{"formula": "a-InGaZnO4 model prepared by cooling at 3 K/ps", "case": "O atom (bonded to 2 In, 1 Ga and 1 Zn; 3.41 Å from the defect) at interstitial H (charge +1; as a hydroxyl; nearest metals Ga at 2.4 Å, Zn at 2.5 Å, In at 2.6 Å, In at 3.1 Å and Zn at 3.1 Å)", "xc": "r²SCAN", "remark": "such values missed their lab check; a learned potential made the glass", "¹⁷O quadrupolar coupling constant C_Q [MHz]": 1.52, "quadrupolar asymmetry parameter ηQ": 0.71}
{"formula": "amorphous indium-gallium oxide (1:1 In:Ga)", "case": "O atom (bonded to 3 Ga; 2.00 Å from the defect) at an O vacancy (charge +2; the missing O was bonded to 3 Ga; nearest metals Ga at 2.0 Å, Ga at 2.2 Å, Ga at 2.3 Å, Ga at 3.2 Å and In at 3.5 Å)", "xc": "r²SCAN", "remark": "such values missed their lab check; a learned potential made the glass", "¹⁷O quadrupolar coupling constant C_Q [MHz]": 5.00, "quadrupolar asymmetry parameter ηQ": 0.73}
{"formula": "Ruddlesden-Popper Sr5Ti4O13 with 2 Al for Ti and 1 O vacancy in 2 formula units", "case": "lowest arrangement found, stress-free, space group C2, the ideal Ruddlesden-Popper cell's axes a ≤ b", "xc": "r2SCAN+rVV10", "remark": "this method missed its lab check; the cell is polar, so this may be a frozen ferroelectric's response", "ω_soft (E ∥ a) [cm-1]": 103, "soft-mode frequency along the b axis [cm-1]": 103, "c-axis soft-mode frequency [cm-1]": 178, "a-axis soft-mode contribution normalized to the a-axis ionic dielectric constant": 0.17, "ratio of the soft-mode dielectric strength to the ionic permittivity along b": 0.15, "soft-mode dielectric strength normalised to the sum over all polar phonons (E ∥ c)": 0.27}
{"formula": "Cl_O defect in a-In-Ga-Zn-O with a cation ratio of In:Ga:Zn = 3:2:1", "case": "O site, d(Ga–O) = 1.86, 1.95 Å and d(In–O) = 2.15 Å in the defect-free cell", "xc": "HSE06 (relaxed in HSE06)", "remark": "a learned potential made the glass; not checked against measurements; one site in one model; includes a lasting rearrangement of the glass", "Fermi level, counted upwards from the conduction band minimum, at which the ion takes two electrons and parts into a neutral O vacancy and a distant ion (charge +1) [eV]": 0.99}